## N on O's site in amorphous In-Zn oxide (In:Zn = 2:1)
r²SCAN results
remark: a learned potential made the glass; not checked against measurements, and a related check on crystals missed
std. dev. of ΔE_r among sites (O vacancy filling, reactant ½N2, charge state +2 to -1, Fermi level at the CB minimum): 0.91 eV

## amorphous phase of In-Ga-Zn-O with 5:1:3 cation stoichiometry, Ga atom (bonded to 4 O; 3.13 Å from the defect) at an O vacancy holding one H (charge +1; as H on metal; the missing O was bonded to 2 In and 2 Zn; nearest metals Zn at 1.7 Å, In at 2.5 Å, In at 2.7 Å, Zn at 2.8 Å and Ga at 3.1 Å)
r²SCAN results
remark: such values missed their lab check; a learned potential made the glass; includes a lasting rearrangement of the glass
gallium-71 quadrupolar coupling C_Q: 11.8 MHz
electric field gradient asymmetry parameter: 0.24